compound; space group; system; method; remark; result
beta-Ga2O3; -; Ga–Mg complex (Ga_i–Mg_Ga), +1 charge state, spin-1/2, at the Ga site with 6 O neighbors at an average distance of 2.00 Å, near-C1 symmetry; PBEsol on HSE06 geometries; this charge is never the stable one; "total spin-up minus spin-down population of the Ga atoms 0.46 electrons; total spin-up minus spin-down population of the Mg atoms 0.00 electrons; total spin-up minus spin-down population of the O atoms 0.54 electrons"
wurtzite GaN; P63mc; Pd on Ga's site, charge -1, spin 1, about Cs symmetry; r2SCAN on HSE06 geometries; -; "total spin-up minus spin-down population of the Ga atoms 0.05 electrons; total spin-up minus spin-down population of the N atoms 0.82 electrons; total spin-up minus spin-down population of the Pd atoms 1.13 electrons"
InGaZnO4; #10; vacancy–W complex (Vac_Ga–W_In), row-ordered Ga/Zn, charge state -1, S = 1/2, In site with 6 O neighbors at an average distance of 2.19 Å, approximately C1 symmetry; r2SCAN on HSE06 geometries; sensitive to the k-mesh; "total spin-up minus spin-down population of the Ga atoms 0.01 electrons; total spin-up minus spin-down population of the In atoms 0.04 electrons; total spin-up minus spin-down population of the O atoms 0.20 electrons; total spin-up minus spin-down population of the W atoms 0.75 electrons; total spin-up minus spin-down population of the Zn atoms 0.01 electrons"
rutile TiO2; P42/mnm; Ga on Ti's site next to a vacancy of O, charge 0, spin 1/2, about C1 symmetry; DD-PBE0 on HSE06 geometries; the defect's images may have set the spin's place; "total spin-up minus spin-down population of the Ga atoms 0.00 electrons; total spin-up minus spin-down population of the O atoms 0.03 electrons; total spin-up minus spin-down population of the Ti atoms 0.97 electrons"
zinc blende GaP; #216; vacancy–Zn complex (Vac_P–Zn_Ga), spin-1/2 defect with charge +1 in a roughly C_3v configuration; PBEsol on HSE06 geometries; this charge is never the stable one; "total spin-up minus spin-down population of the Ga atoms 0.69 electrons; total spin-up minus spin-down population of the P atoms 0.26 electrons; total spin-up minus spin-down population of the Zn atoms 0.05 electrons"
Si-I; -; Se–Ga complex (Se_Si–Ga_Si), spin-1/2 defect with charge 0 in a roughly C_3v configuration; HSE06; probably depends on the cell's size; "total spin-up minus spin-down population of the Ga atoms 0.03 electrons; total spin-up minus spin-down population of the Se atoms 0.04 electrons; total spin-up minus spin-down population of the Si atoms 0.94 electrons"